Computed values

wurtzite GaN doped with 8.33% Sc on the cation sites, (0001) thin film under +3% biaxial strain, one quasirandom Ga$_{44}$Sc$_4$N$_{48}$ supercell, monodomain state by DFT (LDA) (remark: the same calculation in r2SCAN+rVV10 missed its lab check) => effective piezoelectric coefficient d$_{33}$,f of a clamped film along the film normal 5.30 pm/V
polar orthorhombic Hf$_{0.5}$Zr$_{0.5}$O$_2$ (space group 29) with cation-site La at 12.5% and compensating O vacancies on 3.12% of the O sublattice, one Hf$_{14}$Zr$_{14}$La$_4$O$_{62}$ quasi-random supercell as a single-domain (001) film, equibiaxial strain of +2%, Voigt axes set with 1 on the long axis and 3 on the polarization vector counted from the fluorite structure by DFT-PBEsol (remark: not checked against measurements; the polar phase is strongly distorted) => effective piezoelectric coefficient d$_{33}$,f of a clamped film along the film normal -4.93 pm/V
wz-AlN:Ca,Zr with 16.7% Ca and 16.7% Zr as percentages of all cation sites, (0001) thin film under +2% biaxial strain, one quasirandom Al$_{32}$Ca$_8$Zr$_8$N$_{48}$ supercell, monodomain state by DFT (LDA) (remark: the same calculation in r2SCAN+rVV10 missed its lab check) => effective piezoelectric coefficient d$_{33}$,f of a clamped film along the film normal 15.57 pm/V
polar orthorhombic (Pca21) ZrO2 with Ti on 25% of the cation sites, stress-free, one quasi-random Zr24Ti8O64 cell, single domain, axis 1 the long one and 3 along the polarization as counted from fluorite by r2SCAN+rVV10 (remark: not checked against measurements; functionals disagree widely) => clamped-film piezoelectric coefficient d33,f along c -12.82 pm/V
wurtzite GaN doped with 16.7% Y on the cation sites, (0001) thin film under +2% biaxial strain, one quasirandom Ga$_{40}$Y$_8$N$_{48}$ supercell, monodomain state by DFT-r2SCAN (remark: the same calculation in r2SCAN+rVV10 missed its lab check) => effective piezoelectric coefficient d$_{33}$,f of a clamped film along the film normal 6.54 pm/V
Si-alloyed polar Pca2₁ HfO$_2$ with Si on 6.25% of cation sites, one Hf$_{30}$Si$_2$O$_{64}$ quasi-random supercell as a single-domain (111) film, equibiaxial strain of -1%, Voigt axes set with 1 on the long axis and 3 on the polarization vector counted from the fluorite structure by DFT (LDA) (remark: not checked against measurements) => effective piezoelectric coefficient d$_{33}$,f of a clamped film along the film normal -2.26 pm/V
polar orthorhombic (Pca21) ZrO2 with Al on 6.25% of the cation sites and compensating vacancies on 1.56% of the O sites, (001) film at +1% biaxial strain, one quasi-random Zr30Al2O63 cell, single domain, axis 1 the long one and 3 along the polarization as counted from fluorite by DFT-PBEsol (remark: not checked against measurements) => effective piezoelectric coefficient d$_{33}$,f of a clamped film along the film normal -4.07 pm/V
polar orthorhombic (Pca21) ZrO$_2$, single-domain (101) epitaxial film at +3% in-plane biaxial strain, 1 ∥ long axis, 3 ∥ polarization defined relative to the fluorite phase by DFT (LDA) (remark: not checked against measurements; functionals disagree widely) => effective piezoelectric coefficient d$_{33}$,f of a clamped film along the film normal -1.28 pm/V
polar orthorhombic Hf$_{0.5}$Zr$_{0.5}$O$_2$ (space group 29) with cation-site Sr at 3.12% and compensating O vacancies on 1.56% of the O sublattice, one Zr$_{16}$Hf$_{15}$SrO$_{63}$ quasi-random supercell as a single-domain (111) film, equibiaxial strain of +3%, Voigt axes set with 1 on the long axis and 3 on the polarization vector counted from the fluorite structure by r2SCAN+rVV10 (remark: not checked against measurements; functionals disagree widely) => effective piezoelectric coefficient d$_{33}$,f of a clamped film along the film normal 3.18 pm/V
Pca2₁ Hf$_{0.5}$Zr$_{0.5}$O$_2$ with La on 6.25% and P on 6.25% of the cation sites, unstressed, one Hf$_{14}$Zr$_{14}$La$_2$P$_2$O$_{64}$ special quasi-random structure, single-domain, long axis labelled 1, positive 3 along the polarization relative to the fluorite parent phase by DFT (LDA) (remark: not checked against measurements; the polar phase is strongly distorted; a more distorted form of the stress-free polar phase is lower; functionals disagree widely) => clamped-film piezoelectric coefficient d33,f along c -5.91 pm/V
polar orthorhombic HfO$_2$ (space group 29) with cation-site Sr at 9.38% and compensating O vacancies on 4.69% of the O sublattice, unstressed, one Hf$_{29}$Sr$_3$O$_{61}$ special quasi-random structure, single-domain, long axis labelled 1, positive 3 along the polarization relative to the fluorite parent phase by DFT-HSE06 (remark: not checked against measurements; the polar phase is strongly distorted; functionals disagree widely) => clamped-film piezoelectric coefficient d33,f along c -60.09 pm/V
wz-AlN:Li,Ta with 16.7% Li and 16.7% Ta as percentages of all cation sites, zero stress, one Al$_{32}$Li$_8$Ta$_8$N$_{48}$ special quasirandom structure (SQS), single-domain by DFT-HSE06 (remark: the same calculation in r2SCAN+rVV10 missed its lab check; functionals disagree widely) => clamped-film piezoelectric coefficient d33,f along c 21.77 pm/V